{"formula": "BiCr2WO8", "sg": "Cmmm", "xc": "r2SCAN+U", "unsigned quadrupole coupling constant (QCC) of Cr [MHz]": 6.57, "frequency of the uppermost Cr NQR line [MHz]": 3.29, "EFG tensor eigenvalue Vzz for W [×10²¹ V/m²]": 4.32, "EFG asymmetry (W)": 0.92}
{"formula": "La₂GeS", "sg": "I4₁/amd", "xc": "r2SCAN+rVV10", "ħω_p [eV]": 1.28, "rms band velocity at the Fermi level [×10⁵ m/s]": 2.94, "product of electrical resistivity ρ and carrier mean free path λ [×10⁻¹⁶ Ω m²]": 97.9, "plasma frequency along the direction where it is lowest [eV]": 1.28, "ωp,max [eV]": 1.30, "ρλ along the most favorable axis [×10⁻¹⁶ Ω m²]": 94.7}
{"formula": "iron(II) bromide", "sg": "C2/m", "xc": "r2SCAN+U+rVV10", "density of states effective mass of holes [mₑ]": 6.9, "valence-band effective DOS at room temperature [per cm³]": 4.5e+20, "energy separation to the next valence band of the same spin [eV]": 0.02}
{"formula": "KAu3TiSe4", "sg": "P-43m", "xc": "HSE", "calculated Eg (direct) [eV]": 1.67, "calculated energy gap including spin-orbit interaction [eV]": 0.85, "calculated minimum direct band gap with spin-orbit coupling [eV]": 1.48}